First-principles data

| formula | symmetry | system | theory | cleaving energy [J/m^2] |
|---|---|---|---|---|
| 1T-tin(IV) sulfide | - | 2D form, 4 layers | PBEsol+D3(BJ) | 0.53 |
| antimony(III) sulfide (Sb2S3) | R-3m | 2D form, 2 layers | PBE+D3(BJ) | 0.36 |
| W2SeTe3 | Pm | 2D form, 1 layer | optB88-vdW | 0.45 |
| NbW2S3Se3 | Cm | 2D form, 1 layer | PBE+D3(BJ) | 0.61 |